Computed values

Q: What does r²SCAN+rVV10 give for Pm-3m MgAu(100) on Pmc21 AlGaN2(010) [wurtzite (10-10)] (remark: this method failed a lab check: work of separation)?
A: The work of separation per unit area is 1.94 J m-2.